Simulation summary

ωB97M-V with measured sublimation enthalpies gives the reaction Ir(Me-amd)(CO)2(g) → Ir(s) + CH3CHNCH3(g) + HCN(g) + 2 CO(g) + 1/2 H2(g) (Me-amd: N,N'-dimethylacetamidinate) (remark: this method missed its lab check) a reaction enthalpy ΔH at T = 298 K of 1.97 eV.
CCSD(T) with measured sublimation enthalpies gives the reaction Ru(Me-amd)2(CO)2(g) → Ru(s) + 2 CH3NC(CH3)NCH2(g) + 2 CO(g) + H2(g) (Me-amd: N,N'-dimethylacetamidinate) a reaction enthalpy ΔH at T = 298 K of 3.50 eV.
CCSD(T) with measured sublimation enthalpies gives the reaction MoOCl3(g) + 3/2 HCHO(g) → Mo(s) + CO2(g) + 1/2 CO(g) + 3 HCl(g) a reaction enthalpy ΔH at T = 298 K of -1.10 eV.
ωB97M-V with measured sublimation enthalpies gives the reaction Rh(CH2CHCH2)(CO)2(g) + 21/2 H2O2(g) → Rh(s) + 5 CO2(g) + 13 H2O(g) (remark: this method missed its lab check) a reaction enthalpy ΔH at T = 298 K of -36.06 eV.